Simulation summary

Within RPBE, the (100) face of TlSb (thallium antimonide) [C2/m] is found to have a surface energy of 0.0 J m⁻².

Within r²SCAN, the (021) surface of Ti3TaN2 [P21/m] is found to have a surface energy of 2.6 J m⁻².

Within r2SCAN+rVV10, a neutral missing Bi atom (VBi) in Bi₂TiO₅ (bismuth titanium oxide) [Cmc2₁] is found to have a change in net spin moment caused by a single vacancy of 1 μB.

pyrochlore Sn₂Dy₂O₇ was studied in HSE06 (remark: 4f levels left out), where its theoretical energy band gap equals 4.5 eV.